DFT results

| crystal | space group | functional | unsigned energy difference vs. the MgAgAs-type half-Heusler structure (RPA) [meV/atom] |
|---|---|---|---|
| tetragonal NaMgAs | P4/nmm | derived from the RPA on a second structure type (on r2SCAN's orbitals) | 93 |